Computed values

## LaAu2ZnGa2 (11-20) (P-3m1), 8.8 Å film
DFT (PBEsol) results
specific surface energy: 1.08 J/m²

## HfMnIr2 (Fm-3m)
r2SCAN+rVV10 results
density of states N(E) averaged over approximately E_F ± 0.2 eV: 0.221 states/eV per atom
⟨v_F⟩: 4.504 10⁵ m/s
spin polarisation of the electronic states near the Fermi level: 70.85 %
highest spin magnetic moment among all atomic sites: 4.140 Bohr magnetons